{"formula": "orthorhombic YRhGa₂", "sg": "Cmcm, no. 63", "xc": "PET-OMAD, quasi-harmonic to first order, on a structure that the potential relaxed and DFT didn't", "mean linear thermal expansivity at room temperature calculated with a machine-learned force field (MLFF) [10⁻⁶/K]": 12.2, "Grüneisen γ (300 K, ML potential)": 1.55, "thermal pressure coefficient αK_T at room temperature (MLIP) [MPa/K]": 3.49, "αa(300 K) from a machine-learned interatomic potential [10⁻⁶/K]": -4.4, "linear thermal expansivity parallel to b at room temperature (machine-learned force field) [10⁻⁶/K]": 8.4, "thermal expansion coefficient along the c axis at room temperature from a machine-learned potential [10⁻⁶/K]": 32.4}